According to r2SCAN, TaNbO<sub>5</sub> in Pmc2<sub>1</sub> (-1.5% isotropic strain within the (001) plane) has an energy relative to the unstrained structure of 2.876 meV/atom and an average in-plane normal stress (+ tensile, − compressive) of -1.353 GPa.